| Compound | Symmetry | System | Functional | Remark | Result |
|---|---|---|---|---|---|
| 3C-SiC | F-43m | Sn on Si's site, neutral | HSE06 (partly with r2SCAN force constants) + T-matrix and Boltzmann transport | the same calculation in r2SCAN missed its lab check; may not be converged in the phonon mesh; from a small supercell, whose images affect the defect strongly | lattice thermal conductivity κ_L (300 K, 1e17 defects/cm³) 536 W m⁻¹ K⁻¹; κ_ph (T = 300 K, n_def = 1 × 10¹⁸ cm⁻³) 503 W m⁻¹ K⁻¹; κ_L at 300 K with 1 × 10¹⁹ defects/cm³ 397 W m⁻¹ K⁻¹; phononic thermal conductivity at 300 K with 1 × 10²⁰ defects per cubic centimeter 215 W m⁻¹ K⁻¹ |
| Ca2Os3B5 | C2 | r2SCAN structure, axes b < c < a | LAK | - | resistivity-mean free path product ρλ in the constant-λ approximation (from the orientationally averaged conductivity) 25.4 ×10⁻¹⁶ Ω m² |
| second intermediate in the aqueous cleavage of the Si-O bond of Si(OH)3-OH by HF2⁻ with NH4⁺ | - | 3 further explicit waters, etchant at 1 mol/L, its parts already together, associative path; at this point: adduct | ωB97M-V/SMD//B3LYP-D4 | - | Wiberg bond index of the Si–O bond to the leaving group 0.39; net atomic charge of the silicon centre from intrinsic atomic orbitals 1.92 e; IAO partial charge of the leaving oxygen atom -0.73 e; Si-F Wiberg bond order (new bond) 0.51 |
| amorphous HfO2 film surface with an areal OH density of 6.7/nm² | - | reaction C3H9OSi* + H2O → C3H10OSi + OH* at a full inhibitor layer of (dimethylamino)trimethylsilane (bound by SiMe3(NMe2) + H* → SiC3H9* + C2H7N; 2.5 per nm²), 1.19 nm² periodic slab, gas held at 10 Pa | transition-state theory on rev-vdW-DF2//r2SCAN+rVV10 | r2SCAN+rVV10 missed its lab check on layers' densities and losses; one patch of a glass that a learned potential made | Arrhenius activation energy E_a with the adsorbed state as initial state, T = 250 °C 0.88 eV; log10[k(250 °C)/s⁻¹] for the adsorbed precursor state reacting 4.0; log10 of the reverse rate constant in s⁻¹ at 250 °C 9.0; k_B T² d ln k_des/dT for the gaseous product at 250 °C 0.52 eV; log10[k_des(product) (s⁻¹)] at 250 °C 12.2; log10 of the reaction probability per impingement at T = 250 °C -5.4 |
| intermediate of the gas-phase reaction Hf(N(CH3)2)3Cp + SiH(NH2)3 → HfH(N(CH3)2)2Cp + Si(NH2)3(N(CH3)2) | - | singlet, with both the old and the new bonds; second reactant: a molecular model of a hydride on nitride; surface modeled: silicon nitride | PBE0-D3(BJ)//ωB97X-D3(BJ) | not checked against measurements | enthalpy relative to the separated reactants at 298 K -25.2 kJ mol⁻¹ |
| NH2(ads) on Rh(111) with an initial acetylacetonate coverage of 1.9 per nm² | - | 1.57 nm² cell, acac: acetylacetonate | rev-vdW-DF2 | - | net Bader charge of the adsorbate -0.19 e; ΔΦ (after minus before adsorption) -0.10 eV; ω_max of the adsorbate (harmonic) 3365 cm^-1 |
| (2×1) Si(100) with Cl on every dimer atom, one each | - | etch step (*Si)GeCl3 + *Si-Cl → *Si-*Si + GeCl4(g), where the two that stay were already bonded before the step (GeCl4 leaving, with a neighbour's Cl; once the site has reacted with 2 Cl2; Ge in place of the reacting Si atom), 1.18 nm² supercell | rev-vdW-DF2//r2SCAN+rVV10 | not checked against measurements; includes the strain of a crowded layer | ΔE_rxn (separated products, best site found) -0.32 eV; surface reaction energy before product desorption -0.37 eV |
| the reaction CNH2* → NH2* + C* on Al/Ni-terminated NiAl(110) | - | - | harmonic transition-state theory on RPBE//rev-vdW-DF2 | - | log10 of the forward rate coefficient in s⁻¹ at 200 °C 3.7; log10 of the forward rate coefficient in s⁻¹ at 300 °C 5.2; log10 of the forward rate coefficient in s⁻¹ at 400 °C 6.3; log10 of the reverse rate constant in s⁻¹ at 300 °C, per site at unit coverages 4.9 |
| gas-phase dissociative electron attachment e⁻ + InMe(dmp) → InMe⁻ + dmp | - | dmp: 3-dimethylaminopropyl | r2SCAN-D4//ωB97X-D3(BJ) | not checked against measurements | reaction threshold energy from thermochemistry at 0 K 1.19 eV |
| non-crystalline In–Ga–Zn oxide with [In]:[Ga]:[Zn] = 2:2:1 | - | O atom (bonded to 2 In and 1 Ga; to 3 In and 1 Ga without the defect; 2.28 Å from the defect) at interstitial H (charge -1; as a hydroxyl; nearest metals Ga at 2.4 Å, In at 2.4 Å, Zn at 2.5 Å, Zn at 2.7 Å and In at 3.1 Å) | r²SCAN | such values missed their lab check; a learned potential made the glass; metals trap two of the electrons, and in HSE06 such forms are almost never as stable as charge +1; includes a lasting rearrangement of the glass | nuclear quadrupole coupling constant C_Q of ¹⁷O 3.71 MHz; asymmetry parameter η of the electric field gradient tensor 0.22 |
| a shorted capacitor of tetragonal (P4mm) KNbO3 (001) between Ru-ended RuAl(001) electrodes | - | 17 cation planes thick, ending in NbO2, CsCl-type RuAl strained to fit the film, abrupt single-domain model | spin-polarized r2SCAN+rVV10 on geometries relaxed without spin | the same calculation in r2SCAN+rVV10 missed its lab check; the electrode is strained by up to 5.8%; sensitive to the k-mesh; carriers spilled into the film in r2SCAN+rVV10, so barriers and fields reflect a pinned band edge, not the interface; includes any change in the interface's bonding | n-type SBH difference between polarization states (away from minus toward the electrode) 0.88 eV |
| the gas-phase silylation NiCl2 + Si2H6 → Ni(SiH3)Cl + SiH3Cl | - | - | transition-state theory with Eckart tunneling on PW6B95-D3(BJ)//ωB97X-D3(BJ) (ωB97X-V for some structures) | not checked against measurements | log10 k at 100 °C (high-pressure limit, k in cm³ molecule⁻¹ s⁻¹) -19.1; log10 k at 200 °C (high-pressure limit, k in cm³ molecule⁻¹ s⁻¹) -17.9; log10 k at 300 °C (high-pressure limit, k in cm³ molecule⁻¹ s⁻¹) -17.1; log10 k at 400 °C (high-pressure limit, k in cm³ molecule⁻¹ s⁻¹) -16.4 |
| the gas-phase reaction SiH3(NHMe) → SiH4 + HN=CH2 | - | - | transition-state theory on ωB97M(2)//PBE0-D3(BJ) | not checked against measurements | log10[k∞(200 °C)/s⁻¹] -25.9; log10[k∞(300 °C)/s⁻¹] -19.1; log10[k∞(400 °C)/s⁻¹] -14.4 |
| SiCl4 adsorbed on bare β-Si3N4(10-10) | - | coverage 0.76 per nm², reacted: split into SiCl2 (on N) and 2 × Cl (on Si), 2 Si-Cl bonds opened | RPBE-D3//r2SCAN+rVV10 | not checked against measurements; other products may be lower | energy of reactive adsorption from the gas phase, negative for exothermic adsorption -6.06 eV |
| Cl replacing Sc at the coincidence heterointerface of Al3Sc(111) and the Ti-terminated (111) face of TiN | - | Γ = 1/0.87 atoms/nm², 1:4 interface supercell, twisted by 0°, TiN lattice strained -3.4% and -3.4% | RPBE | the same calculation in r2SCAN missed its lab check; an idealized interface, with no sites tried inside the TiN; the conductor would break within itself first | Rice-Wang ΔW_sep per solute, solute retained on the cleaved Al3Sc surface (< 0 embrittling) -1.13 eV |
| the aqueous cleavage of the W-O bond of WO2(OH)-OWO2OH (a cluster model of WO3) by NH2OH (by its O) | - | 3 further explicit waters, etchant at 1 mol/L, a path on which the metal first binds the new group | ωB97M-V/C-PCM//B3LYP-D4 | this method missed its lab check; the change with temperature is unreliable; rough, as its top isn't a saddle; B3LYP-D4 and ωB97M-V disagree, so the saddle may be misplaced; the metal has fewer neighbors than in many solids, so may react far more easily than its film; the metal may hold too few waters; ωB97M-V's barriers on metals are below measured ones; forms with a further bridge, which can be much lower, were left out | log10 of the per-bond transition state theory rate in s⁻¹ at 80 °C in 1 M etchant -2.4 |